Computed values

Ta3CSe3 (R-3)
functional: r2SCAN+rVV10
field gradient Vzz (Se): -4.66 ×10²¹ V/m²
field gradient's asymmetry (Se): 0.09

RbCaAs (P4/nmm)
functional: r2SCAN+rVV10
field gradient Vzz (Rb): -1.71 ×10²¹ V/m²
field gradient's asymmetry (Rb): 0.00
quadrupole coupling size (Rb): 5.51 MHz
highest NQR line (Rb): 2.76 MHz
field gradient Vzz (Ca): 2.14 ×10²¹ V/m²
field gradient's asymmetry (Ca): 0.00

stannite Cu$_2$ZnSiTe$_4$
functional: r2SCAN+rVV10
field gradient Vzz (Cu): -0.99 ×10²¹ V/m²
field gradient's asymmetry (Cu): 0.00
quadrupole coupling size (Cu): 5.27 MHz
highest NQR line (Cu): 2.63 MHz
field gradient Vzz (Zn): 1.32 ×10²¹ V/m²
field gradient's asymmetry (Zn): 0.00

Ca$_2$Pd$_2$Ga$_3$ (C2/m, monoclinic)
functional: r²SCAN
field gradient Vzz (Ca): -3.04 ×10²¹ V/m²
field gradient's asymmetry (Ca): 0.49
quadrupole coupling size (Ca): 3.00 MHz
highest NQR line (Ca): 0.626 MHz
field gradient Vzz (Pd): 9.01 ×10²¹ V/m²
field gradient's asymmetry (Pd): 0.59

K$_2$FeC$_4$O$_4$ (Fddd, orthorhombic)
functional: r²SCAN
field gradient Vzz (K): 1.18 ×10²¹ V/m²
field gradient's asymmetry (K): 0.41
quadrupole coupling size (K): 1.71 MHz
highest NQR line (K): 0.882 MHz
field gradient Vzz (Fe): 1.31 ×10²¹ V/m²
field gradient's asymmetry (Fe): 0.19

Zr$_2$Pd$_2$Cu$_2$InGa (P-4m2, tetragonal)
functional: r²SCAN
field gradient Vzz (Pd): 1.75 ×10²¹ V/m²
field gradient's asymmetry (Pd): 0.69
quadrupole coupling size (Pd): 27.9 MHz
highest NQR line (Pd): 7.78 MHz
field gradient Vzz (Cu): 0.58 ×10²¹ V/m²
field gradient's asymmetry (Cu): 0.50

Mg$_4$NiPt$_3$ (I4/mmm, tetragonal)
functional: r²SCAN
field gradient Vzz (Mg): -0.29 ×10²¹ V/m²
field gradient's asymmetry (Mg): 0.55
quadrupole coupling size (Mg): 1.38 MHz
highest NQR line (Mg): 0.393 MHz
field gradient Vzz (Ni): 0.58 ×10²¹ V/m²
field gradient's asymmetry (Ni): 0.00

orthorhombic Rh3CuB2 (Ibam, no. 72)
functional: r²SCAN
field gradient Vzz (Cu): -2.76 ×10²¹ V/m²
field gradient's asymmetry (Cu): 0.11
quadrupole coupling size (Cu): 14.7 MHz
highest NQR line (Cu): 7.34 MHz
field gradient Vzz (B): 0.10 ×10²¹ V/m²
field gradient's asymmetry (B): 0.07

Y2Au3Zn9 (Cmcm)
functional: r²SCAN
field gradient Vzz (Y): -0.86 ×10²¹ V/m²
field gradient's asymmetry (Y): 0.20

Rb$_2$NaAlP$_2$ (Ibam, orthorhombic)
functional: r2SCAN+rVV10
field gradient Vzz (Rb): -3.14 ×10²¹ V/m²
field gradient's asymmetry (Rb): 0.46
quadrupole coupling size (Rb): 10.1 MHz
highest NQR line (Rb): 5.24 MHz
field gradient Vzz (Na): 1.32 ×10²¹ V/m²
field gradient's asymmetry (Na): 0.67

Ni$_2$PtCu$_2$Ga$_2$ (C2/m, monoclinic)
functional: r²SCAN
field gradient Vzz (Ni): -1.52 ×10²¹ V/m²
field gradient's asymmetry (Ni): 0.84
quadrupole coupling size (Ni): 5.95 MHz
highest NQR line (Ni): 3.31 MHz
field gradient Vzz (Cu): 2.25 ×10²¹ V/m²
field gradient's asymmetry (Cu): 0.32

AgTaS$_2$ (P6$_3$/mmc, hexagonal)
functional: r²SCAN
field gradient Vzz (S): 4.24 ×10²¹ V/m²
field gradient's asymmetry (S): 0.00
quadrupole coupling size (S): 7.11 MHz
highest NQR line (S): 3.56 MHz

SrCaZn$_2$Bi$_4$ (I4mm, tetragonal)
functional: r2SCAN+rVV10
field gradient Vzz (Sr): 0.91 ×10²¹ V/m²
field gradient's asymmetry (Sr): 0.00
quadrupole coupling size (Sr): 6.70 MHz
highest NQR line (Sr): 1.12 MHz
field gradient Vzz (Ca): 0.36 ×10²¹ V/m²
field gradient's asymmetry (Ca): 0.00

ordered Rb$_{0.5}$Li$_{1.5}$S (C2/m, monoclinic)
functional: r²SCAN
field gradient Vzz (Rb): -3.39 ×10²¹ V/m²
field gradient's asymmetry (Rb): 0.84
quadrupole coupling size (Rb): 10.9 MHz
highest NQR line (Rb): 6.08 MHz

LiMnF4 (P21/c)
functional: r2SCAN+U
field gradient Vzz (Li): 0.03 ×10²¹ V/m²
field gradient's asymmetry (Li): 0.64
quadrupole coupling size (Li): 0.029 MHz
highest NQR line (Li): 0.015 MHz
field gradient Vzz (Mn): -3.03 ×10²¹ V/m²
field gradient's asymmetry (Mn): 0.12

Sr$_2$PtGa$_3$Al$_4$ (P-4m2, tetragonal)
functional: r²SCAN
field gradient Vzz (Sr): -1.92 ×10²¹ V/m²
field gradient's asymmetry (Sr): 0.03
quadrupole coupling size (Sr): 14.2 MHz
highest NQR line (Sr): 2.37 MHz

Ce2Y2CI5 (C2/m)
functional: r2SCAN+rVV10
field gradient Vzz (Y): -2.68 ×10²¹ V/m²
field gradient's asymmetry (Y): 0.93
field gradient Vzz (C): 0.28 ×10²¹ V/m²
field gradient's asymmetry (C): 0.54

BaYAgS3 (Cmcm)
functional: r²SCAN
field gradient Vzz (Ag): -3.15 ×10²¹ V/m²
field gradient's asymmetry (Ag): 0.82
field gradient Vzz (Ba): -1.05 ×10²¹ V/m²
field gradient's asymmetry (Ba): 0.55
quadrupole coupling size (Ba): 6.00 MHz
highest NQR line (Ba): 3.15 MHz

Y$_3$BiSe$_6$ (P2$_1$/m, monoclinic)
functional: r2SCAN+rVV10
field gradient Vzz (Bi): -11.6 ×10²¹ V/m²
field gradient's asymmetry (Bi): 0.20
quadrupole coupling size (Bi): 119 MHz
highest NQR line (Bi): 19.7 MHz

WMoNiRu (Pmmm)
functional: r²SCAN
field gradient Vzz (Ni): -1.45 ×10²¹ V/m²
field gradient's asymmetry (Ni): 0.43
quadrupole coupling size (Ni): 5.68 MHz
highest NQR line (Ni): 2.92 MHz
field gradient Vzz (Ru): -2.84 ×10²¹ V/m²
field gradient's asymmetry (Ru): 0.01

SrPbSiO$_4$ (P2$_1$2$_1$2$_1$, orthorhombic)
functional: r²SCAN
field gradient Vzz (Si): -1.31 ×10²¹ V/m²
field gradient's asymmetry (Si): 0.78

Zr$_2$Ru$_5$InB$_2$ (P4/mbm, tetragonal)
functional: r²SCAN
field gradient Vzz (Zr): 4.18 ×10²¹ V/m²
field gradient's asymmetry (Zr): 0.79
quadrupole coupling size (Zr): 17.8 MHz
highest NQR line (Zr): 4.87 MHz
field gradient Vzz (In): 4.72 ×10²¹ V/m²
field gradient's asymmetry (In): 0.00

TaNi$_6$Ga (P-6m2, hexagonal)
functional: r²SCAN
field gradient Vzz (Ta): -5.22 ×10²¹ V/m²
field gradient's asymmetry (Ta): 0.00
quadrupole coupling size (Ta): 400 MHz
highest NQR line (Ta): 85.7 MHz
field gradient Vzz (Ga): -0.86 ×10²¹ V/m²
field gradient's asymmetry (Ga): 0.00

BaSrGa$_3$ (Cmcm, orthorhombic)
functional: r²SCAN
field gradient Vzz (Ba): -3.42 ×10²¹ V/m²
field gradient's asymmetry (Ba): 0.71
quadrupole coupling size (Ba): 19.5 MHz
highest NQR line (Ba): 10.5 MHz
field gradient Vzz (Sr): -0.83 ×10²¹ V/m²
field gradient's asymmetry (Sr): 0.70